DFT-HSE06 gives Au₂Cu (space group P4/nmm, #129) a DOS within ~0.2 eV of EF of 0.238 states/eV per atom.
DFT-r2SCAN predicts that TaPt₂Ag (space group P4/mmm, #123) has a DOS within ~0.2 eV of EF of 0.588 states/eV per atom, a Fermi velocity averaged over the Fermi surface of 4.397 10⁵ m/s, a Drude plasma energy ħω_p averaged over directions of 4.680 eV, an ωp (basal plane) of 4.757 eV, an ωp ∥ c of 4.522 eV and an orientationally averaged ρλ figure of merit of 11.56 10⁻¹⁶ Ω m².
DFT-r2SCAN gives hcp Ag (space group P63/mmc) (+1% biaxial strain in the (11-20) plane) a DOS within ~0.2 eV of EF of 0.267 states/eV per atom, a Fermi velocity averaged over the Fermi surface of 14.36 10⁵ m/s, an energy relative to the unstrained structure of 1.441 meV/atom and a direction-averaged in-plane stress σip (positive for tension) of 1.496 GPa.
DFT (LDA) predicts that W₃Cr (space group Pm3̄n, #223) (remark: doubtful) has a DOS within ~0.2 eV of EF of 0.436 states/eV per atom.